{"compound": "4H-SiC(11-20), otherwise H-terminated", "system": "reaction H(g) + CH3* → CH4(g) (abstraction by a radical) at a surface Si atom, a neighbouring C bears H, 1.07 nm² cell", "method": "HSE06-D3(BJ)//r2SCAN+rVV10 with a CCSD(T) cluster correction", "remark": "not checked against measurements", "adsorption energy before reaction (negative if bound) [eV]": -0.01, "reaction energy (from the separated reactants to the separated products) [eV]": -0.86, "reaction energy (from the separated reactants to the adsorbed products, before desorption) [eV]": -1.02, "desorption energy of the gaseous product [eV]": 0.15}
{"compound": "Cu_Ru at the Σ7 (321)[-111] STGB in CsCl-type RuAl", "system": "3.0 solute atoms per nm²", "method": "r2SCAN + Landauer transport", "remark": "this method missed its lab check on pure metals' clean boundaries; may not be converged", "specific resistance added to the clean boundary's [fΩ m²]": -0.11, "specific resistance [fΩ m²]": 1.01, "mean electron reflection probability [%]": 58.0, "Landauer conductance per area [×10¹⁵ S/m²]": 0.5749}